DFT results

β-Si₃N₄ (0001) facet functionalized with NH₂ at 6.0/nm² and NH at 6.0/nm², C atom (in C2H5Zn; bonded to 2 H, C and Zn) of the adsorbed product of the step N-H* + ZnEt2 → N-ZnEt* + C2H6, coverage 0.67 per nm² / HSE06 ΔSCF on r2SCAN+rVV10 geometries (remark: its lab check passed, but had no case like this; the product may have lower forms) / EB(C 1s) (adsorbate-free surface E_vac = 0, calibrated to one experimental line) 287.45 eV
the gas-phase dissociative electron attachment e⁻ + BCl2(NSi2H6) → BCl2⁻ + NSi2H6 / ωB97M-V//ωB97X-D3(BJ) (remark: not checked against measurements) / reaction threshold energy from thermochemistry at 0 K 4.48 eV
polar orthorhombic HfO₂ (space group Pca2₁), (011) film at +3% biaxial strain, uniform polarization reversal through the tetragonal structure / DFT (PBEsol) (remark: not checked against measurements; the tetragonal structure is distorted) / activation barrier for ferroelectric switching 56.5 meV per formula unit / Ps along c (ΔP/2) 44.7 μC/cm2
gas-phase reaction Y(nPr)3 → YH(nPr)2 + propene / transition-state theory on PBE0-D3(BJ) (remark: not checked against measurements; the saddle lies below the separated products) / base-10 logarithm of the high-pressure limiting rate constant (in s⁻¹) at 200 °C 5.9 / base-10 logarithm of the high-pressure limiting rate constant (in s⁻¹) at 300 °C 7.2 / base-10 logarithm of the high-pressure limiting rate constant (in s⁻¹) at 400 °C 8.2